SCAN gives MgCd3Se3Te (Pmm2) a volume of 24 Å³ per atom.